amorphous In-Ga-Zn oxide (In:Ga:Zn = 2:2:1), O atom (of a hydroxyl; neighbours Ga at 1.86 Å (which has 4 O), In at 2.09 Å (6 O); H at 1.034 Å; 1.03 Å from the defect) at interstitial H (charge +1; as a hydroxyl; nearest metals Ga at 2.5 Å, Ga at 2.5 Å, In at 2.6 Å, Ga at 2.7 Å and In at 3.1 Å) by r2SCAN with half a core hole (remark: such values missed their lab check; a learned potential made the glass) => O K-edge absorption onset shift relative to the same atom without the defect 1.73 eV, shift in the center of gravity of the O K-edge absorption relative to the same atom without the defect 1.51 eV